AgCuCl2 (P3m1) | DFT-HSE06 | theoretical minimum direct energy gap: 2.046 eV
orthorhombic LaTaO4 | HSE06@PBE | theoretical minimum direct energy gap: 5.474 eV
CdZnF4 (Cmmm), at 12 GPa | GW (G0W0 from PBE) | theoretical minimum direct energy gap: 6.245 eV
BaPb2Zr3O9 (Amm2) | GLLB-SC | theoretical minimum direct energy gap: 5.790 eV